BaMg2FeH8 [P-3m1], Ga substituting for Mg, 1 in 6
functional: HSE06
theoretical largest E$_{g}$ near the Fermi energy: 3.144 eV
theoretical energy gap between occupied and unoccupied states: 0.000 eV

calcium tellurate (CaTeO$_{4}$) [P2/c], Mg substituting for Ca, 1 out of 8
functional: RS-DDH
theoretical largest E$_{g}$ near the Fermi energy: 4.691 eV
theoretical energy gap between occupied and unoccupied states: 4.691 eV

lanthanum cadmium aluminum sulfide (La$_{3}$CdAlS$_{7}$) [P6$_{3}$], neutral S-site vacancy (site 3 of 3), supercell size: 24 atoms
functional: r2SCAN+D4
theoretical largest E$_{g}$ near the Fermi energy: 1.434 eV
theoretical energy gap between occupied and unoccupied states: 1.434 eV

Sc3Al3WO12 [R3], neutral Al vacancy, 38-atom cell
functional: GW (G₀W₀@r2SCAN)
theoretical largest E$_{g}$ near the Fermi energy: 3.138 eV
theoretical energy gap between occupied and unoccupied states: 3.138 eV

Ca$_{2}$CoSi$_{2}$O$_{7}$ [P$\bar{4}$2$_{1}$m], In substituting for Co, 1 out of 4
functional: DD-r2SCANH
theoretical largest E$_{g}$ near the Fermi energy: 2.942 eV
theoretical energy gap between occupied and unoccupied states: 2.240 eV
total magnetic moment per cell: 10 Bohr magnetons
largest single-site spin moment (m$_{max}$): 2.654 Bohr magnetons

Ca$_{3}$AsClBr$_{2}$ [P4/mmm], Se substituting for As, 1 out of 4
functional: HSE06
theoretical largest E$_{g}$ near the Fermi energy: 2.718 eV
theoretical energy gap between occupied and unoccupied states: 0.000 eV

Ga5AlP6 [P-4m2], neutral P-on-Ga antisite (site 2 of 3), 48-atom cell
functional: PBEsol
theoretical largest E$_{g}$ near the Fermi energy: 0.506 eV
theoretical energy gap between occupied and unoccupied states: 0.000 eV

silver tungsten selenide (Ag$_{2}$WSe$_{4}$), Ta substituting for W in a sheet, 1 out of 4
functional: HSE06
theoretical largest E$_{g}$ near the Fermi energy: 1.417 eV
largest single-site spin moment (m$_{max}$): 0.070 Bohr magnetons